Simulation summary

A complex of an yttrium-for-zirconium substitution and interstitial hydrogen in ordered Hf$_{0.5}$Zr$_{0.5}$O$_{2}$ (space group Pc, #7) (net spin 0 μB at charge 0 and 1 μB at charge -1) was studied in r2SCAN (remark: one charge is never the lowest (negative U); one charge would lose its carrier to a band; the host also self-traps holes; from an extrapolated curve; such barriers missed their lab check, and real ones can be far lower), where its classical capture barrier from the configuration-coordinate curves (hole capture at charge -1) equals 1.98 eV.

Within r2SCAN, interstitial tungsten in monoclinic HfO$_{2}$ (net spin 0 μB at charge +6 and 1 μB at charge +5) (remark: an unsure charge correction; the host also self-traps holes; such barriers missed their lab check, and real ones can be far lower) is found to have a classical capture barrier from the configuration-coordinate curves (hole capture at charge +5) of 0.07 eV and a Marcus capture barrier (hole capture at charge +5) of 0.07 eV.

Within r2SCAN, a carbon-for-oxygen substitution in monoclinic ZrO$_{2}$ (on the O site with 3 Zr neighbours at a mean 2.09 Å, net spin 1 μB at charge +5 and 0 μB at charge +4, in a metastable form at charge +5) (remark: it has rearranged away from the named sites; one charge is never the lowest (negative U); the host also self-traps holes; from an extrapolated curve; such barriers missed their lab check, and real ones can be far lower) is found to have a classical capture barrier from the configuration-coordinate curves (hole capture at charge +4) of 0.46 eV and a Marcus capture barrier (hole capture at charge +4) of 0.22 eV.